DFT results

1. Al2SiTe(110) in I-42d, 18.9 Å thick film: hybrid DFT (HSE06) CBM depth below vacuum 4.19 eV
2. ordered Ga0.2Al0.8P0.4As0.6 in R3m: PET-OMAD-S (machine-learned potential) lowest q = 0 optical phonon frequency ν_opt (minus sign if imaginary) 46.56 cm^-1
3. Cu2InAlS2Se2 in C2, (100) surface, 13.8 Å film: DFT (PBEsol) γ_surf 0.85 J/m²
4. barium magnesium oxide BaMgO2 in Pnma: sX-LDA computed min. direct gap 4.670 eV
5. titanium molybdenum aluminum carbide Ti2MoAlC2 in P63mc, neutral V_{Al}, periodic cell with 48 atoms: DFT (r2SCAN) density of electronic states g(E) within roughly 0.4 eV on either side of the Fermi level 0.411 states/eV per atom
6. Co-Ni-Cu-Al compound Co2Ni3Cu2Al7 in Amm2: DFT (r2SCAN) (remark: doubtful: it includes the strain energy of another functional's geometry) enthalpy of formation -0.53 eV/atom
7. beta-Li3TaO4 in C2/c, Ge_{Ta}, 1 of 4 replaced: hybrid DFT (HSE06) ΔE_sub 7.13 eV
8. V-Mo-Al compound V2MoAl in P42/mmc: rVV10 density of electronic states g(E) within roughly 0.4 eV on either side of the Fermi level 1.222 states/eV per atom
9. palladium tin telluride Pd5SnTe2 in I4/mmm, freestanding sheet, 1-layer: rev-vdW-DF2 computed band gap 0.00 eV
10. MnFe2F8 in I-42m, (101) surface, 13.0 Å film: DFT (r2SCAN) (remark: not the ground state) average nearest-neighbor distance 1.905 Å, slab thickness between the outermost nuclei 13.67 Å, shortest interatomic distance d_min 1.756 Å
11. yttrium iridium germanide Y2IrGe in P21/m: optB88-vdW density of electronic states g(E) within roughly 0.2 eV on either side of the Fermi level 0.757 states/eV per atom
12. ordered Hg0.75Zn0.25S0.5Se0.5 in Cmm2, Au_{Zn}, 1 of 4 replaced: MACE-MPA-0 (machine-learned potential) ΔE_sub 1.60 eV
13. hafnium silver antimonide Hf6AgSb2 in P-62m, (10-10)-oriented surface, 13.3 Å thick film: DFT (r2SCAN) E_vac − E_F 4.03 eV
14. zinc scandium tin nitride ZnSc2SnN4 in Pm: LAK m_e* 0.22 m₀
15. vanadium sulfide V2S3 in R-3c, (11-20)-oriented surface, 8.4 Å thick film: hybrid DFT (HSE06) (remark: doubtful: it includes the strain energy of another functional's geometry) γ_surf -0.76 J/m²
16. Ca-Zn-Ga-Al compound CaZn2GaAl in I-4m2: DFT (PBEsol) average volume per atom 18.5 Å^3/atom
17. marcasite-type NiSe2(001) in Pnnm, 9.1 Å thick film: DFT-LDA E_vac − E_F 4.96 eV
18. CuAl2O4 in Fd-3m, Bi substituting for Cu, 1 in 4: DFT (r2SCAN) density of electronic states g(E) within roughly 0.4 eV on either side of the Fermi level 0.226 states/eV per atom, spin polarization ratio near the Fermi energy -90.82 %, M_tot per cell 2 μB, largest single-site spin moment (m_max) 0.616 μB
19. Nb-W compound NbW2 in Cmmm, (100)-oriented surface, 8.0 Å thick film: DFT (PBEsol) γ_surf 3.87 J/m²
20. Zn3GaO4 in I-42m, neutral Ga vacancy, 32-atom cell: hybrid DFT (HSE06) density of electronic states g(E) within roughly 0.4 eV on either side of the Fermi level 0.042 states/eV per atom
21. Ta2WS5Se in Cm, N_{S} (site 3 of 3), 1 of 20 replaced: SevenNet-l3i5 (machine-learned potential) (remark: doubtful: it includes the strain energy of another functional's geometry) ΔE_sub 1.65 eV
22. Zn2AlIn2MnS8 in C2/m: PET-OMat-S (machine-learned potential) mixing energy relative to Zn2In3MnS8 and Zn2Al3MnS8 in the R-3m structure 13.12 meV per atom
23. Mg-Ti-Ni compound MgTi5Ni6 in Immm: DFT (PBEsol) enthalpy of formation -0.36 eV/atom
24. Li7NbO6 in R3, neutral Li vacancy (site 3 of 3), 28-atom cell: DFT-LDA M_tot per cell 1 μB, largest single-site spin moment (m_max) 0.256 μB
25. InAl2AsSb2 in P1, neutral V_{In} (site 1 of 2), periodic cell with 24 atoms: DFT (r2SCAN) average outward movement of the atoms coordinating the defect site -0.289 Å, maximum change in position of a host atom 0.536 Å
26. hafnium telluride Hf5Te4 in I4/m, Y_{Hf} (12-fold site), 20% Y substitution: DFT (PBEsol) density of electronic states g(E) within roughly 0.4 eV on either side of the Fermi level 0.708 states/eV per atom
27. Mg5Pt3 in I4/mcm, (101) surface, 9.4 Å film: DFT (PBEsol) γ_surf 1.14 J/m²
28. Mg-Sc-Ag compound Mg2Sc3Ag in P4/mmm: DFT (PBEsol) single-crystal elastic constant C33 67.06 GPa, single-crystal elastic constant C44 49.53 GPa, Hill-averaged Poisson ratio 0.293
29. CsHS2O7(010) in P-1, 7.6 Å thick film: HISS+SOC CBM depth below vacuum 1.68 eV
30. ZrTe3 in P21/m, sheet, 3 layers: rVV10 (remark: doubtful) E_vac − E_F 5.08 eV
31. barium hafnium sulfide BaHf4S8 in R-3m, Cl_{S} (site 2 of 2), 1 of 16 replaced: DFT (r2SCAN) ΔE_sub 0.59 eV
32. strontium manganese fluoride SrMnF6 in R-3m: r²SCAN+rVV10 average volume per atom 12.1 Å^3/atom